First-principles data

D03 AlCu₃ by the RPA on the bulk modulus (on r2SCAN's orbitals) => random phase approximation (RPA) bulk modulus B 137 GPa
Ti₄O₄N in I4/m by the RPA on the bulk modulus (on r2SCAN's orbitals) => random phase approximation (RPA) bulk modulus B 213 GPa
Zr3Be3Si2B in P-62m by the RPA on the bulk modulus (on r2SCAN's orbitals) => random phase approximation (RPA) bulk modulus B 154 GPa
titanium vanadium carbide TiV₃C₄ in R3̄m by the RPA on the bulk modulus (on r2SCAN's orbitals) => random phase approximation (RPA) bulk modulus B 292 GPa
molybdenum cobalt phosphide MoCoP₂ in P6₃/mmc by the RPA on the bulk modulus (on r2SCAN's orbitals) => random phase approximation (RPA) bulk modulus B 207 GPa
Hf₈C₂N₃ in C2/m by the RPA on the bulk modulus (on r2SCAN's orbitals) => random phase approximation (RPA) bulk modulus B 209 GPa
Sc-Ni-Cu-Al compound ScNiCuAl in F4̄3m by the RPA on the bulk modulus (on r2SCAN's orbitals) => random phase approximation (RPA) bulk modulus B 123 GPa
Mo-Al compound MoAl₅ in P6₃22 by the RPA on the bulk modulus (on r2SCAN's orbitals) => random phase approximation (RPA) bulk modulus B 116 GPa
titanium ruthenium antimonide Ti₃Ru₄Sb₂ in R3m by the RPA on the bulk modulus (on r2SCAN's orbitals) => random phase approximation (RPA) bulk modulus B 212 GPa
cadmium thorium selenide CdTh₅Se₄ in I4/m by the RPA on the bulk modulus (on r2SCAN's orbitals) => random phase approximation (RPA) bulk modulus B 98 GPa
TaReB in P-62m by the RPA on the bulk modulus (on r2SCAN's orbitals) => random phase approximation (RPA) bulk modulus B 320 GPa
Al2W3N6 in Cm by the RPA on the bulk modulus (on r2SCAN's orbitals) => random phase approximation (RPA) bulk modulus B 306 GPa